Relaxed structures from a DFT study of antisite disorder in CoSi2 (Fm-3m); long-range order parameter 0.89, where 1 is ordered and 0 random, begun with parallel moments

They can include metastable forms, forms that only their symmetry keeps from distorting, and reference structures, such as a clean host or a free molecule. Many lattices were held, and may come from another functional. Learned potentials proposed many of the starting structures, and made any amorphous part.

A periodic cell (69 Co and 138 Si atoms, net moment 1.9 μB), relaxed in PBEsol with the lattice free:
207
Lattice="5.3209 -8.0053 8.0034 -10.6452 -8.0074 -2.6675 7.9887 -8.0101 -10.6809" pbc="T T T"
Si -1.321 -14.689 -12.003
Co -0.005 -16.009 -10.666
Co 2.665 -13.355 -10.679
Co -2.671 -13.319 -10.705
Co 5.315 -10.684 -10.671
Si -1.327 -17.348 -9.356
Si -3.984 -14.685 -9.389
Si -1.342 -14.662 -9.377
Si 3.995 -14.68 -9.355
Si 1.333 -12.036 -9.36
Si 6.688 -9.347 -9.356
Si 1.34 -17.354 -9.345
Si 1.34 -14.696 -9.347
Si -1.321 -12.015 -9.349
Si 3.996 -12.048 -9.339
Si 4.074 -9.439 -9.268
Co 0.013 -18.676 -8.015
Co -2.665 -16.006 -8.024
Co 2.688 -16.019 -8.018
Co -5.346 -13.363 -8.013
Co 5.326 -13.359 -8.007
Co 0.003 -13.349 -8.027
Co -2.672 -10.672 -8.008
Co 2.662 -10.678 -8.022
Co 7.985 -10.675 -8.025
Co 5.318 -8.001 -8.042
Si -3.913 -14.622 -6.778
Si -3.945 -12.055 -6.777
Si 1.34 -19.992 -6.669
Si 3.976 -17.364 -6.664
Si -1.293 -17.338 -6.706
Si 1.35 -17.334 -6.698
Si -1.309 -14.667 -6.713
Si 1.345 -14.678 -6.722
Si 4.001 -14.685 -6.681
Si 6.679 -14.673 -6.706
Si -1.314 -12.014 -6.712
Si 1.335 -12.018 -6.706
Si 4.001 -12.02 -6.689
Si 6.663 -12.012 -6.691
Si 9.307 -11.987 -6.684
Si 1.331 -9.356 -6.656
Si -3.891 -9.259 -6.682
Si -1.302 -9.332 -6.679
Si 3.997 -9.344 -6.686
Si 6.654 -9.342 -6.715
Si 3.983 -6.695 -6.687
Co 2.655 -24.006 -5.354
Co 5.341 -16.019 -5.354
Co 2.655 -18.693 -5.336
Co 0.002 -15.999 -5.35
Co 7.998 -13.356 -5.349
Co -2.702 -13.328 -5.339
Co 2.657 -13.348 -5.346
Si -5.342 -10.664 -5.337
Co -0.017 -10.689 -5.33
Co 5.327 -10.671 -5.343
Co -2.633 -7.982 -5.336
Co 2.657 -8.017 -5.333
Si 9.393 -17.455 -4.09
Si 6.572 -17.441 -4.108
Si 1.421 -14.767 -4.103
Si -1.383 -14.743 -4.116
Si 11.998 -14.69 -4.063
Si 6.59 -14.61 -4.111
Si 9.402 -14.571 -4.073
Si -1.399 -11.932 -4.084
Si 1.418 -11.93 -4.102
Co -4.048 -9.402 -4.057
Si 3.898 -9.445 -4.106
Si 6.758 -9.432 -4.115
Si 3.909 -6.634 -4.083
Si 3.87 -4.071 -4.092
Co 1.338 -20.013 -4.03
Si 3.989 -20.011 -4.015
Si 6.649 -20.05 -3.997
Si -1.295 -17.361 -4.024
Si 1.338 -17.375 -4.022
Si 3.983 -17.34 -4.02
Si 4.001 -14.687 -4.021
Si 4.025 -12.045 -4.014
Si 6.671 -12.014 -4.025
Si 9.319 -11.986 -4.04
Si -9.336 -9.333 -3.97
Si -1.381 -9.31 -3.983
Si 1.28 -9.317 -3.998
Si -3.987 -6.723 -3.985
Si -1.327 -6.662 -4.006
Si 1.296 -6.663 -3.996
Co 1.324 -4.011 -4.004
Si -3.953 -14.603 -3.944
Si -6.75 -12.069 -3.917
Si -3.95 -11.981 -3.898
Si -6.675 -9.24 -3.9
Co 0.025 -18.695 -2.694
Co 5.324 -18.661 -2.674
Co -2.643 -15.995 -2.686
Co 2.657 -16.008 -2.683
Si 7.983 -16.025 -2.68
Co 5.35 -13.362 -2.681
Co -5.335 -13.347 -2.655
Si 0.011 -13.343 -2.667
Co 10.66 -13.326 -2.683
Co -7.982 -10.66 -2.686
Co 2.656 -10.683 -2.673
Co 7.997 -10.667 -2.69
Co -0.009 -7.994 -2.65
Si 5.32 -8.03 -2.683
Co -2.664 -5.358 -2.663
Co 2.66 -5.365 -2.665
Co -2.621 -10.69 -2.622
Co -5.323 -7.984 -2.639
Si 1.332 -20.027 -1.37
Si -1.289 -17.387 -1.375
Si 1.333 -17.365 -1.353
Si 12.003 -14.657 -1.367
Si -3.939 -14.608 -1.375
Si 6.676 -12.02 -1.352
Si 9.334 -11.991 -1.361
Si -4 -9.333 -1.374
Si 1.299 -4.001 -1.351
Si 6.573 -17.434 -1.253
Si 3.969 -17.344 -1.338
Si 4.002 -14.688 -1.339
Si 6.577 -14.62 -1.262
Si 9.408 -14.601 -1.292
Si -6.685 -11.964 -1.307
Si -4.011 -11.997 -1.289
Si 4.026 -12.043 -1.345
Si 3.907 -9.431 -1.269
Si 6.755 -9.423 -1.292
Si -9.314 -9.329 -1.334
Si -6.667 -9.324 -1.297
Si -1.315 -9.316 -1.299
Si 1.31 -9.316 -1.327
Si -6.659 -6.675 -1.328
Si -3.983 -6.682 -1.303
Si -1.35 -6.666 -1.324
Si 1.307 -6.684 -1.31
Si 3.903 -6.613 -1.262
Si -3.993 -4.04 -1.328
Si -1.355 -4.005 -1.33
Si -1.388 -14.761 -1.229
Si 1.423 -14.774 -1.248
Si -1.408 -11.933 -1.223
Si 1.408 -11.908 -1.227
Co 0.01 -16.021 0.01
Co 5.335 -16.016 -0.004
Co -2.663 -13.355 0.026
Co 7.998 -13.369 -0.033
Co 2.658 -13.343 -0.019
Co -5.323 -10.673 -0.004
Co -0.001 -10.679 0.025
Co 5.346 -10.664 -0.014
Co -2.648 -8.022 0.015
Co 2.687 -8.006 0.026
Co -0.015 -5.33 -0.015
Si -1.399 -17.263 1.236
Si 4.002 -14.669 1.344
Si 6.655 -14.69 1.344
Si -6.654 -12.037 1.341
Si 3.991 -12.03 1.329
Si 6.668 -12.04 1.326
Si 9.322 -12.016 1.276
Si 3.93 -9.428 1.291
Si 6.733 -9.4 1.264
Si -3.987 -9.34 1.324
Co -1.33 -9.341 1.338
Si 1.315 -9.347 1.346
Si -1.333 -6.679 1.33
Si 1.298 -6.644 1.329
Si -1.334 -4.013 1.335
Si 1.328 -3.997 1.331
Si -1.311 -14.657 1.381
Si -3.962 -14.592 1.447
Si 1.344 -14.642 1.363
Si -3.999 -11.968 1.361
Si -1.321 -11.998 1.381
Si 1.351 -12.016 1.374
Si 3.908 -6.589 1.37
Co 7.992 -10.679 2.623
Co 0.002 -8.015 2.648
Co -2.666 -16.031 2.667
Co -5.321 -13.316 2.691
Co 0.009 -13.341 2.697
Co 5.341 -13.325 2.669
Co 2.683 -10.669 2.688
Co -2.647 -10.65 2.663
Si 5.325 -8.001 2.724
Co 2.636 -5.312 2.678
Si -3.98 -14.661 4.035
Si -1.347 -14.648 4.027
Si -3.975 -11.983 3.993
Si -1.345 -12.013 4.023
Si 1.338 -12.017 4.016
Si 3.996 -12.033 4.014
Si 1.299 -9.351 3.993
Si -1.326 -9.338 3.97
Si 1.354 -6.683 3.97
Co 4.033 -6.723 3.976
Si 6.734 -9.481 4.092
Si 3.884 -9.351 4.109
Co -0.007 -10.688 5.346
Co 5.306 -10.677 5.326
Co -2.678 -13.335 5.35
Co 2.612 -8.009 5.38
Si 4.007 -9.356 6.699

A periodic cell (69 Co and 138 Si atoms, net moment 4 μB), relaxed in PBEsol with the lattice free:
207
Lattice="7.9876 8.0227 -5.3421 -10.6648 8.0234 -2.6923 0.0077 7.9819 13.3055" pbc="T T T"
Co -1.345 14.707 -6.694
Si -3.829 14.791 -6.599
Co 0.02 10.676 -5.346
Co -2.669 13.329 -5.306
Si 6.628 9.399 -4.058
Si -4.116 14.598 -4.079
Si -1.226 14.591 -4.145
Si 3.892 6.828 -4.025
Si -3.982 9.304 -3.994
Si -1.335 9.339 -4.006
Si 1.315 9.369 -3.989
Si 3.999 9.408 -4.001
Si -6.681 12.017 -3.974
Si -3.999 11.983 -3.974
Si -1.316 11.955 -3.991
Si 1.342 12.031 -4.008
Si 3.985 12.033 -4.013
Si 1.366 14.703 -4.009
Co 2.683 5.347 -2.714
Co -5.331 7.988 -2.666
Co -0.012 8.011 -2.667
Co 5.344 8.003 -2.694
Co -8.002 10.674 -2.687
Co -2.671 10.662 -2.674
Co 2.654 10.699 -2.672
Co -5.352 13.357 -2.689
Co -0.003 13.364 -2.699
Si -2.668 16.022 -2.719
Si -4.005 4.027 -1.351
Si -1.329 4.022 -1.354
Si -3.979 6.65 -1.353
Si -9.345 9.321 -1.394
Si -3.998 9.323 -1.358
Si 3.965 9.344 -1.353
Si 1.322 9.357 -1.354
Si 6.563 9.439 -1.445
Si -4.019 11.985 -1.374
Si -1.332 11.989 -1.381
Si 3.994 12.023 -1.36
Si 1.359 14.686 -1.36
Si 1.359 4.014 -1.316
Si -6.67 6.671 -1.34
Si -1.337 6.678 -1.339
Si 1.32 6.669 -1.345
Si 3.976 6.675 -1.344
Si -1.35 9.329 -1.348
Si -6.653 9.354 -1.348
Si -6.677 12.007 -1.343
Si 1.319 12.016 -1.342
Si -4.104 14.61 -1.29
Si -1.263 14.607 -1.3
Si -1.275 17.448 -1.287
Si -4.094 17.452 -1.303
Co -2.69 13.365 -0.055
Co -5.337 16.038 -0.061
Co -0.024 16.025 -0.056
Co -2.69 2.687 -0.036
Co -5.342 5.336 -0.019
Co 0.009 5.327 -0.023
Co -7.999 8.012 -0.026
Co -2.667 7.997 0.006
Co 2.656 7.995 -0.039
Co -5.329 10.681 -0.007
Co -0.028 10.67 -0.005
Co 5.329 10.675 -0.029
Co 2.667 13.349 -0.014
Co -2.69 18.703 -0.039
Si -4.078 9.26 1.23
Si -9.255 9.436 1.207
Si -4.077 12.099 1.232
Si -1.289 12.097 1.204
Si -1.281 19.954 1.216
Si -1.335 4.003 1.309
Si 1.321 3.997 1.328
Si -3.991 6.634 1.31
Si -1.324 6.631 1.309
Si 1.318 6.672 1.321
Si 3.95 6.67 1.323
Si -1.258 9.249 1.285
Si -6.667 9.328 1.306
Si 1.344 9.321 1.291
Si 3.968 9.336 1.288
Si -9.347 12.038 1.284
Si -6.708 12.015 1.296
Si 1.342 12.009 1.288
Si 3.996 12.02 1.301
Si 6.649 12.048 1.278
Si -6.668 14.685 1.273
Si -4.025 14.71 1.319
Si -1.345 14.7 1.31
Si 1.312 14.681 1.289
Si 3.989 14.701 1.306
Si -4.014 17.341 1.317
Si -1.348 17.338 1.315
Si 1.315 17.37 1.277
Co -8.018 10.661 2.631
Si -2.649 10.661 2.648
Co 2.649 10.663 2.622
Co -5.356 13.343 2.622
Co -0.038 13.32 2.618
Co -2.674 16.015 2.628
Co 2.622 16.036 2.611
Co -0.021 18.713 2.622
Co -0.008 2.644 2.652
Co -2.662 5.341 2.652
Co 2.653 5.328 2.654
Co -5.304 8.013 2.653
Co 0 7.991 2.654
Co 5.335 13.371 2.664
Si -2.708 21.416 2.672
Si 1.3 9.336 3.94
Si 3.986 9.345 3.95
Co -1.375 9.396 3.933
Si 6.58 11.94 3.892
Si -9.348 12.033 3.935
Si 1.353 12.027 3.924
Si 3.961 12.007 3.9
Si 1.288 14.69 3.906
Si 6.569 14.822 3.856
Si -6.584 17.249 3.866
Si -1.326 17.315 3.947
Si -1.339 4.025 3.974
Si -3.998 6.636 3.994
Si -1.336 6.705 3.977
Si 1.337 6.656 3.972
Si -6.657 9.334 3.965
Si -6.697 12.003 3.963
Si -4.094 12.089 4.027
Si -6.678 14.652 3.964
Si -4 14.679 3.96
Si -1.327 14.698 3.97
Si 3.955 14.732 3.985
Si -3.974 17.304 3.976
Si 1.316 17.368 3.962
Si -3.973 19.838 4.006
Si -4.003 9.257 4.054
Si -1.243 12.015 4.057
Si -1.241 19.935 4.05
Co 2.625 13.39 5.242
Co 5.293 16.116 5.214
Co -0.005 5.336 5.309
Co -2.66 7.989 5.33
Co 2.678 7.995 5.301
Co -5.315 10.665 5.277
Co 0.053 10.675 5.338
Co 5.32 10.697 5.339
Co -8.022 13.341 5.316
Co -2.659 13.324 5.27
Co -5.337 16.012 5.292
Co 0.019 16.03 5.293
Co -2.631 18.66 5.323
Co 2.651 18.673 5.291
Co 0.009 21.337 5.298
Si 4.011 12.174 6.436
Si 1.284 9.242 6.548
Si 1.257 12.124 6.521
Si -9.261 14.746 6.545
Si 1.342 6.642 6.615
Si -1.33 6.661 6.628
Si -1.353 9.35 6.584
Si -6.637 11.993 6.625
Si -4.005 12.009 6.624
Si -6.635 14.639 6.63
Si -3.984 14.655 6.62
Si -1.317 14.674 6.592
Si 1.383 14.741 6.62
Si 6.498 14.922 6.604
Si -3.954 17.28 6.647
Si 3.966 17.323 6.618
Co 1.337 17.361 6.601
Si 1.349 19.983 6.631
Si -4.003 9.343 6.661
Si -1.334 12.035 6.661
Co 4.091 14.609 6.739
Si -6.575 17.237 6.719
Si -1.293 17.32 6.653
Si -1.293 20.034 6.674
Si -3.889 19.88 6.759
Co -2.655 10.708 7.945
Si 2.719 10.719 7.942
Co 0.032 13.371 7.94
Co 0.03 8.026 7.974
Co -5.315 13.33 7.955
Si 5.392 13.348 8.028
Co -8.01 16.01 7.96
Co -2.635 15.966 7.963
Co 2.621 16.09 7.961
Co -5.321 18.628 7.988
Si -4.031 9.376 9.235
Si -1.352 9.408 9.268
Si -6.625 12.017 9.291
Si -3.994 11.99 9.305
Co -1.33 12.03 9.266
Si -1.316 14.647 9.3
Si -6.623 14.655 9.279
Si -3.989 14.658 9.301
Si 1.329 14.721 9.302
Si -6.649 17.31 9.338
Si 1.288 9.292 9.382
Si 1.216 12.119 9.368
Si -9.209 14.762 9.434
Si 4.057 11.971 9.494
Co 0.013 10.693 10.6
Co -2.641 13.306 10.61
Si -1.322 9.405 11.943
Si 1.316 9.379 11.963
Co -0.03 7.995 13.257

A periodic cell (69 Co and 138 Si atoms, net moment 2 μB), relaxed in PBEsol with the lattice free:
207
Lattice="10.6602 -2.6744 7.9992 2.6681 13.3634 -0.0069 -5.3339 2.6652 13.3341" pbc="T T T"
Si 1.339 4.038 1.309
Si 1.326 6.672 1.319
Si 1.426 1.455 1.432
Si 1.346 9.326 1.402
Si 4.111 11.959 1.362
Co 2.686 0.012 2.644
Co 2.708 10.751 2.624
Co 0 2.69 2.659
Co 2.651 5.342 2.662
Co 5.312 8.021 2.684
Si 3.804 9.251 3.883
Si 6.742 9.267 3.904
Si 1.336 12.065 3.917
Si 3.951 12.145 3.913
Si 6.754 12.125 3.904
Si -1.312 1.377 4.015
Si 1.335 1.365 4.016
Si 3.999 1.376 4.009
Si 1.317 4.029 4
Si 3.991 3.993 3.987
Si 4.003 6.627 3.977
Si 6.659 6.645 3.979
Si 1.328 6.724 3.993
Co 1.284 9.395 4.052
Co 5.314 -0.018 5.34
Co 2.646 2.675 5.332
Co -0.019 5.344 5.317
Co 5.325 5.33 5.34
Co 7.986 8.015 5.341
Si -0.036 10.688 5.26
Si 5.315 10.692 5.313
Co 2.66 13.346 5.318
Co 2.692 7.958 5.361
Si -1.337 4.008 6.642
Si 9.314 4.001 6.649
Si 3.918 6.554 6.598
Si 6.738 6.57 6.575
Si 1.334 9.265 6.618
Si 6.682 -1.346 6.654
Si 6.671 1.327 6.653
Si -1.338 1.356 6.678
Si 1.336 1.36 6.685
Si 3.981 1.368 6.653
Si 9.327 1.363 6.651
Si 1.328 4.01 6.671
Si 4 3.966 6.674
Si 6.654 3.956 6.654
Si 1.297 6.619 6.673
Si -1.348 6.668 6.663
Si 9.347 6.663 6.665
Si 3.871 9.319 6.668
Si 6.824 9.349 6.667
Si 9.368 9.35 6.673
Si 1.364 12.088 6.701
Si 3.938 12.139 6.751
Si 6.752 12.131 6.8
Co 2.662 0.016 8.011
Co 8.006 -0.009 7.99
Co 5.34 2.642 7.999
Co -0.004 2.687 7.996
Co 10.645 2.674 7.991
Co 2.676 5.327 8.013
Co 7.969 5.329 7.987
Co -0.003 8.022 7.989
Si 5.348 8.012 8.038
Co 10.678 8.003 8.015
Co 2.659 10.667 7.98
Co 8.012 10.674 7.991
Co -0.007 13.346 7.992
Si 6.633 -1.329 9.315
Si 3.993 1.317 9.342
Si 6.661 1.324 9.33
Si -1.326 1.363 9.322
Si 1.324 1.364 9.337
Si 9.33 1.36 9.332
Si 3.995 3.948 9.336
Si -1.336 4.023 9.309
Si 1.339 3.99 9.346
Si 6.667 3.952 9.347
Si 9.312 3.999 9.322
Si -1.344 6.649 9.328
Si 1.304 6.648 9.332
Si 9.333 6.652 9.292
Si 1.391 9.249 9.259
Si -1.42 9.273 9.267
Co 6.686 12.033 9.348
Si -1.415 12.107 9.26
Si 1.423 12.115 9.267
Si 9.25 -1.241 9.407
Si 3.904 6.567 9.433
Si 6.744 6.557 9.426
Si 9.348 9.33 9.381
Si 11.933 9.296 9.365
Si 3.94 9.444 9.445
Si 6.749 9.494 9.444
Si 4.047 12.054 9.354
Co 10.638 5.307 10.643
Co 7.958 7.999 10.633
Co 10.681 10.725 10.626
Co 5.315 -0.025 10.661
Co 2.671 2.649 10.691
Co 7.995 2.631 10.683
Co -2.666 2.675 10.652
Co -0.001 5.342 10.662
Co 5.315 5.325 10.663
Co -2.661 8.027 10.664
Co 2.676 8.017 10.669
Si 0.009 10.676 10.668
Co 5.326 10.708 10.681
Co 2.674 13.362 10.663
Si -3.901 4.107 11.89
Si 9.28 6.624 11.881
Si -1.23 14.643 11.89
Si 1.332 1.331 12.003
Si 4.017 1.331 12.017
Si 6.651 1.301 11.991
Co 9.325 1.332 11.997
Si -1.285 1.38 11.997
Si -1.303 4 11.987
Si 1.337 4.003 12
Si 3.993 4.004 12.005
Si 6.658 3.998 11.995
Si 9.31 3.966 11.985
Si 1.337 6.649 11.999
Si -1.338 6.654 11.992
Si 3.984 6.653 12.05
Si 6.632 6.66 12.017
Si 6.699 9.332 12.033
Co 9.356 9.332 12.024
Si 4.042 9.362 12.032
Si 4.017 12.028 12.032
Si 6.646 12.041 11.999
Si 9.332 11.983 11.99
Si -1.424 9.257 12.09
Si 1.421 9.252 12.099
Si -1.417 12.073 12.076
Si 1.439 12.109 12.074
Co 8 -0.007 13.315
Si -5.309 2.693 13.32
Co 0.02 2.687 13.345
Co 5.334 2.675 13.323
Co -2.664 5.327 13.328
Co 8.005 5.351 13.312
Co -0.006 8.011 13.326
Co 5.341 8.009 13.338
Co -2.662 10.683 13.334
Co 2.653 10.685 13.333
Co 7.98 10.714 13.319
Co 0.01 13.362 13.294
Co 5.329 13.38 13.337
Co 2.645 5.315 13.359
Si 9.248 9.434 14.639
Si -1.312 12.006 14.646
Si 6.661 12.024 14.647
Si 1.375 14.685 14.625
Si 1.337 1.342 14.67
Si 4.004 1.344 14.666
Si 6.652 1.331 14.654
Si -1.283 4.023 14.658
Co 1.332 4.006 14.677
Si 3.997 4.001 14.667
Si 6.657 4.016 14.653
Si 9.24 6.606 14.712
Si -1.345 6.684 14.672
Si 1.327 6.667 14.664
Si 4 6.677 14.665
Si 6.64 6.669 14.675
Si -1.341 9.333 14.691
Si 1.325 9.344 14.693
Si 3.988 9.345 14.672
Si 6.629 9.365 14.673
Si 1.327 12.019 14.67
Si 4.004 12.029 14.664
Si 9.328 12.063 14.652
Co 5.323 0.006 15.991
Co 2.643 2.691 15.983
Co 7.982 2.671 15.971
Co 0.009 5.348 15.993
Co 5.323 5.332 16.001
Co 2.659 7.997 15.996
Co 8.007 8.033 15.994
Co 5.316 10.694 15.997
Co 2.663 13.36 16.018
Si 1.37 1.321 17.34
Si 6.665 1.343 17.288
Si 3.99 1.352 17.288
Si 1.315 4 17.322
Si 4.004 3.993 17.331
Si 6.664 4.009 17.323
Si 1.324 6.673 17.338
Si 3.985 6.672 17.328
Si 6.635 6.679 17.32
Si 3.987 9.343 17.321
Si 6.629 9.352 17.328
Si 4.024 12.024 17.343
Si 6.676 12.02 17.292
Si 9.325 12.053 17.289
Co 2.655 5.322 18.645
Co 5.341 2.668 18.659
Co 5.323 8.007 18.653
Co 8.007 10.683 18.674
Co 5.369 13.353 18.67
Si 3.931 1.434 19.898
Si 6.596 11.928 19.925
Si 6.66 4.031 19.997
Si 6.629 6.673 19.999
Si 6.64 9.312 20.002
